Task: estimate the r2SCAN+rVV10 with PBEsol's Born charges and ε∞ result for O-site co-substituted SrTiO₃ perovskite (1 N + 1 F, 8-f.u. cell) (stress-free P1 cell, most stable ordering found, pseudocubic frame with a ≤ b ≤ c, single-domain state at 0 K, strain held fixed) (remark: this method missed its lab check; a very soft mode makes the permittivity uncertain along one axis; functionals disagree on how polar it is; the cell is polar, so this may be a frozen ferroelectric's response; its symmetry isn't settled; omits the quantum motion that keeps real SrTiO3 non-polar).
Answer: lowest principal static permittivity 95.7, middle principal static permittivity 272 and lower bound on the highest principal static permittivity 250

Task: estimate the DFT-LDA result for rutile TiO2 with 1 Si for Ti in 8 formula units ((101) film clamped to the lattice of SnO2, space group P1, the ideal rutile cell's axes, single domain at 0 K and fixed strain) (remark: the same calculation in r2SCAN+rVV10 missed its lab check; the cell is polar, so this may be a frozen ferroelectric's response; undoped rutile TiO2 comes out much too soft).
Answer: lowest principal static permittivity 48.6, middle principal static permittivity 68.4 and highest principal static permittivity 121

Q: What does DFT-LDA give for rutile TiO2 with 1 B for Ti and 1 F for O in 8 formula units (lowest arrangement found, stress-free, space group P1, the ideal rutile cell's axes a ≤ b, single domain at 0 K and fixed strain) (remark: the same calculation in r2SCAN+rVV10 missed its lab check; the cell is polar, so this may be a frozen ferroelectric's response; undoped rutile TiO2 comes out much too soft)?
A: The lowest principal static permittivity is 55.9, the middle principal static permittivity is 65.0 and the highest principal static permittivity is 89.9.

Task: estimate the r2SCAN+rVV10 with PBEsol's Born charges and ε∞ result for perovskite-phase GdScO₃ (single-domain P21/m film, (001) orientation, biaxial strain of -1%, a ≤ b in pseudocubic notation, fixed cell at 0 K) (remark: not checked against measurements).
Answer: lowest principal static permittivity 20.6, middle principal static permittivity 25.4 and highest principal static permittivity 26.0

Task: estimate the DFT-LDA result for Hf-doped rutile TiO₂ (4 Hf replacing Ti in 8 formula units) (single quasi-random configuration, monoclinic Cm, ideal rutile axes a ≤ b, monodomain at 0 K, cell clamped at its zero-stress dimensions) (remark: the same calculation in r2SCAN+rVV10 missed its lab check; the cell is polar, so this may be a frozen ferroelectric's response; undoped rutile TiO2 comes out much too soft).
Answer: lowest principal static permittivity 38.1, middle principal static permittivity 65.2 and highest principal static permittivity 94.7

Task: estimate the DFT (PBEsol) result for Zr-doped rutile TiO₂ (1 Zr replacing Ti in 8 formula units) (monodomain P1̄ phase in a (101) film epitaxially constrained to the IrO₂ lattice, referred to ideal rutile axes, fixed strain, T = 0 K) (remark: the same calculation in r2SCAN+rVV10 missed its lab check; a very soft mode makes the permittivity uncertain normal to the film; for one orientation of the dopants; undoped rutile TiO2 comes out much too soft).
Answer: lowest principal static permittivity 118, middle principal static permittivity 146 and highest principal static permittivity 451

Q: What does DFT (PBEsol) give for a (100) superlattice of rutile TiO2 and SiO2 (1 and 1 cation planes in turn, stress-free, space group Cmmm, the ideal rutile cell's axes, single domain at 0 K and fixed strain) (remark: the same calculation in r2SCAN+rVV10 missed its lab check; undoped rutile TiO2 comes out much too soft)?
A: The lowest principal static permittivity is 20.7, the middle principal static permittivity is 34.1 and the highest principal static permittivity is 422.

Q: What does DFT-LDA give for perovskite-phase CaZrO₃ ((110) thin film at a biaxial misfit strain of +2%, Pnma symmetry, a ≤ b in pseudocubic notation, single-domain state at 0 K, mechanically clamped) (remark: not checked against measurements)?
A: The lowest principal static permittivity is 28.2, the middle principal static permittivity is 29.5 and the highest principal static permittivity is 85.1.

Q: What does r2SCAN+rVV10 with PBEsol's Born charges and ε∞ give for a (111) superlattice of perovskite SrTiO3 and CaZrO3 (3 and 1 cation planes in turn, stress-free, space group R3, pseudocubic axes a ≤ b ≤ c, single domain at 0 K and fixed strain) (remark: this method missed its lab check; the cell is polar, so this may be a frozen ferroelectric's response; omits the quantum motion that keeps real SrTiO3 non-polar)?
A: The lowest principal static permittivity is 66.2, the middle principal static permittivity is 75.2 and the highest principal static permittivity is 75.7.

Task: estimate the DFT (PBEsol) result for perovskite (CaTiO₃)_8 containing 1 Ti-site Ta and 1 O-site N (stress-free P1 cell, most stable ordering found, pseudocubic frame with a ≤ b ≤ c, single-domain state at 0 K, strain held fixed) (remark: the same calculation in r2SCAN+rVV10 missed its lab check; functionals disagree on how polar it is; the cell is polar, so this may be a frozen ferroelectric's response; r2SCAN+rVV10 overestimates undoped CaTiO3's permittivity).
Answer: lowest principal static permittivity 121, middle principal static permittivity 209 and highest principal static permittivity 333

Task: estimate the DFT (PBEsol) result for La-substituted rutile TiO₂ with interstitial lithium (8-f.u. supercell, 1 La_Ti, 1 Li_i) (most stable configuration found, fully relaxed cell, P1 symmetry, parent rutile axes a ≤ b, monodomain response at 0 K and fixed strain) (remark: the same calculation in r2SCAN+rVV10 missed its lab check; the rutile cell is partly reconstructed; the cell is polar, so this may be a frozen ferroelectric's response; undoped rutile TiO2 comes out much too soft).
Answer: lowest principal static permittivity 15.0, middle principal static permittivity 41.1 and highest principal static permittivity 53.2

Task: estimate the DFT (PBEsol) result for perovskite-phase SrTiO₃ with Hf occupying 1 of the Ti sites in 4 formula units (coherent (110) film on SrRuO₃, SG P1, axes a_pc ≤ b_pc, monodomain, 0 K, const. strain) (remark: the same calculation in r2SCAN+rVV10 missed its lab check; a very soft mode makes the permittivity uncertain normal to the film; for one orientation of the dopants; the cell is polar, so this may be a frozen ferroelectric's response; omits the quantum motion that keeps real SrTiO3 non-polar).
Answer: lowest principal static permittivity 71.2, middle principal static permittivity 81.8 and highest principal static permittivity 125